We ran r2SCAN+rVV10 with HSE06 band edges on Immm RbO(011) on P63/mmc BN(0001) and found that its valence offset (film less substrate) is 3.83 eV and its conduction offset (film less substrate) is 1.82 eV.

We ran r2SCAN+rVV10 with HSE06 band edges on CaP(101̄0) covered by MgGeAs₂(100) and found that its valence offset (film less substrate) is -0.19 eV and its conduction offset (film less substrate) is 0.30 eV.

We ran r2SCAN+rVV10 with HSE06 band edges on CdSiAs₂(101) covered by MgTe₂O₅(110) and found that its valence offset (film less substrate) is -1.56 eV and its conduction offset (film less substrate) is 0.26 eV.

When Fm-3m MgSe(100) on Fm-3m BaSe(100) is calculated with r2SCAN+rVV10 with HSE06 band edges, the valence offset (film less substrate) is 0.13 eV and the conduction offset (film less substrate) is 0.00 eV.

We ran r2SCAN+rVV10 with HSE06 band edges on Sb₂Se₃(100) covered by BaNb₂O₆(021) and found that its valence offset (film less substrate) is -2.77 eV and its conduction offset (film less substrate) is 0.23 eV.

When I-42d MgSiAs2(001) on Fd-3m Ge(100), fit 2 is calculated with r2SCAN+rVV10 with HSE06 band edges (remark: this method missed its lab check), the valence offset (film less substrate) is -1.07 eV and the conduction offset (film less substrate) is 0.02 eV.

When Ba₄Sb₂O(001) covered by Ba₃SiO₅(001) is calculated with r2SCAN+rVV10 with HSE06 band edges, the valence offset (film less substrate) is -1.48 eV and the conduction offset (film less substrate) is 2.50 eV.

When rhombohedral LaAlO₃(0001) covered by Na₂Te(111) is calculated with r2SCAN+rVV10 with HSE06 band edges, the valence offset (film less substrate) is 2.69 eV and the conduction offset (film less substrate) is 0.16 eV.

When BeSe(110) covered by SrS₂(001) is calculated with r2SCAN+rVV10 with HSE06 band edges, the valence offset (film less substrate) is 0.17 eV and the conduction offset (film less substrate) is -0.79 eV.

We ran r2SCAN+rVV10 with HSE06 band edges on ferroelectric orthorhombic ZrO₂(100) covered by InPO₄(011) and found that its valence offset (film less substrate) is -0.32 eV and its conduction offset (film less substrate) is -1.29 eV.

When CaS(100) covered by ZnSe(100) is calculated with r2SCAN+rVV10 with HSE06 band edges, the valence offset (film less substrate) is 0.88 eV and the conduction offset (film less substrate) is -0.17 eV.

We ran r2SCAN+rVV10 with HSE06 band edges on AlInAs₂(100) [zincblende (110)] covered by Sb₂Se₃(100) and found that its valence offset (film less substrate) is -0.80 eV and its conduction offset (film less substrate) is -0.86 eV.

We ran r2SCAN+rVV10 on InGaSb₂(100) [zincblende (110)] covered by CuInTe₂(110) (remark: not checked against measurements) and found that its valence offset (film less substrate) is -0.13 eV and its conduction offset (film less substrate) is 0.31 eV.

When CuGaO₂(011̄2) covered by MgO(100) is calculated with r2SCAN+rVV10 with HSE06 band edges, the valence offset (film less substrate) is -2.13 eV and the conduction offset (film less substrate) is 2.12 eV.

When Nb₂O₅(100) covered by AlP(110) is calculated with r2SCAN+rVV10 with HSE06 band edges, the valence offset (film less substrate) is 2.30 eV and the conduction offset (film less substrate) is 0.46 eV.

When AgAlTe₂(110) covered by BaTiF₆(011̄2) is calculated with r2SCAN+rVV10 with HSE06 band edges, the valence offset (film less substrate) is -6.06 eV and the conduction offset (film less substrate) is -1.39 eV.

We ran r2SCAN+rVV10 with HSE06 band edges on AlAs(110) covered by AlGa₃N₄(010) [wurtzite (11-20)] and found that its valence offset (film less substrate) is -1.16 eV and its conduction offset (film less substrate) is 0.59 eV.

We ran r2SCAN+rVV10 with HSE06 band edges on I-42d ZnSnAs2(101) on Imma Zn2SnO4(001) [spinel (100)] and found that its valence offset (film less substrate) is 2.79 eV and its conduction offset (film less substrate) is 0.62 eV.

We ran r2SCAN+rVV10 with HSE06 band edges on CaO(100) covered by MgSc₂S₄(100) and found that its valence offset (film less substrate) is 0.07 eV and its conduction offset (film less substrate) is -2.63 eV.

We ran r2SCAN+rVV10 with HSE06 band edges on PbS(110) covered by AlF₃(101̄4) and found that its valence offset (film less substrate) is -6.88 eV.

When P42/mnm MgF2(100) on P4/nmm LaOCl(001) is calculated with r2SCAN+rVV10 with HSE06 band edges, the valence offset (film less substrate) is -3.38 eV and the conduction offset (film less substrate) is 0.65 eV.

We ran r2SCAN+rVV10 with HSE06 band edges on orthorhombic CsPbBr₃(010) covered by c-BN(100) and found that its valence offset (film less substrate) is -0.62 eV.

When I-42d AgAlTe2(110) on I-42d ZnSnSb2(110) is calculated with r2SCAN+rVV10 (remark: not checked against measurements), the valence offset (film less substrate) is -0.78 eV and the conduction offset (film less substrate) is 0.74 eV.

When P4/nmm Ba2OTe(001) on Pmc21 ScAlN2(010) [wurtzite (10-10)] is calculated with r2SCAN+rVV10 with HSE06 band edges, the valence offset (film less substrate) is 0.02 eV and the conduction offset (film less substrate) is -1.78 eV.

We ran r2SCAN+rVV10 with HSE06 band edges on CuInS₂(110) covered by cubic CdSe(110) and found that its valence offset (film less substrate) is -0.50 eV and its conduction offset (film less substrate) is -0.29 eV.

When Pnma Ca2SiO4(100) on R-3m KTbS2(10-14) is calculated with r2SCAN+rVV10 with HSE06 band edges (remark: 4f levels left out), the valence offset (film less substrate) is -1.88 eV and the conduction offset (film less substrate) is 0.91 eV.

When CdGeAs₂(110) covered by AlInAs₂(100) [zincblende (110)] is calculated with r2SCAN+rVV10 with HSE06 band edges (remark: not checked against measurements), the valence offset (film less substrate) is -0.24 eV and the conduction offset (film less substrate) is 0.70 eV.

When InSe(0001) [P6₃/mmc] covered by Pr₂O₂S(0001) is calculated with r2SCAN+rVV10 with HSE06 band edges (remark: 4f levels left out), the valence offset (film less substrate) is 0.34 eV and the conduction offset (film less substrate) is 3.09 eV.

When NaAlF₄(010) covered by tetragonal ZrO₂(100) is calculated with r2SCAN+rVV10 with HSE06 band edges, the valence offset (film less substrate) is 3.15 eV and the conduction offset (film less substrate) is -0.45 eV.

When GeSe(001) covered by YScO₃(100) is calculated with r2SCAN+rVV10 with HSE06 band edges, the valence offset (film less substrate) is -2.56 eV and the conduction offset (film less substrate) is 2.41 eV.

We ran r2SCAN+rVV10 with HSE06 band edges on V₂O₅(001) covered by monoclinic ZrO₂(111̄) and found that its valence offset (film less substrate) is 1.58 eV and its conduction offset (film less substrate) is 3.95 eV.

When YScO₃(110) covered by 4H SiC(112̄0) is calculated with r2SCAN+rVV10 with HSE06 band edges, the valence offset (film less substrate) is 2.81 eV and the conduction offset (film less substrate) is -0.35 eV.